Computed values

AgGa3As2Se2 (P-4m2) was studied in HSE06, where its lattice parameter a equals 4.008 angstrom, its lattice parameter c equals 12.00 angstrom, its volumetric mass density equals 5.385 g/cm³ and its mean nearest-neighbor separation equals 2.478 angstrom.
Pd3Sc2Ti (No. 65) was studied in r2SCAN, where its lattice parameter a equals 4.542 angstrom, its unit cell dimension b equals 14.32 angstrom, its lattice parameter c equals 3.195 angstrom, its volumetric mass density equals 7.305 g/cm³ and its mean nearest-neighbor separation equals 2.703 angstrom.